Calculated properties

With PBEsol, we obtain for As2 Ga3 In1 O14 Sr3 (P321) a crystal density of 5.05 g/cm³ and a formation energy with respect to competing phases of 65 meV atom⁻¹.

With r2SCAN, we obtain for Ac1 Fe1 O3 (Pm-3m) a volume per atom of 12.5 Å3/atom.

Calculations on ZnInAsSe3 (Pmn21) with HSE06 yield a computed min. direct gap of 0.78 eV and a computed band gap in the presence of spin-orbit coupling of 0.73 eV.

Calculations on Be2 Cu2 Ni1 (105) (I4/mmm) (spin-unpolarized) with r2SCAN yield an electron work function of 5.07 eV.

Calculations on Ta7W6Bi2 (P4/mmm) with r2SCAN yield a magnetic moment per atom of 0.00 μ_B/atom.

Calculations on Ag1 Mn1 Pd14 S16 (C2) with r2SCAN yield an E_f of -0.46 eV/atom.

Calculations on the V_O (q = 0) defect in Rb2B10O14(OH)4·H2O (P-1) (in the oxygen-rich limit) with r2SCAN yield a ΔE_f of 3.57 eV.

Calculations on O6 Rh1 Sc3 (R-3) with r2SCAN yield a crystal density of 4.77 g/cm³, a formation energy with respect to competing phases of 5 meV atom⁻¹ and an atomization energy per atom of 6.57 eV/atom.

Calculations on Cu as a dilute alloying solute in N1 Zr1 (P6_3/mmc) with r2SCAN yield a solution enthalpy ΔH_sol of copper of 1.75 eV, a solution energy of Cu at the solubility limit of 1.75 eV, a Cu impurity relaxation volume Ω_rel of -2.1 Å³ and a ΔH_sol(saturation) − ΔH_sol(elemental reference) of 0.00 eV.

With r2SCAN, we obtain for K2 Pd1 S1 (P6_3/mmc) a volume per atom of 28.1 Å3/atom.

Calculations on Y8GeSi7 (C2) with r2SCAN yield a mean formation energy of a set of vacancies of 2.01 eV.

Calculations on O2 S1 Se1 Zr2 (P4/nmm) with r²SCAN+rVV10 yield an E_f of -2.75 eV/atom.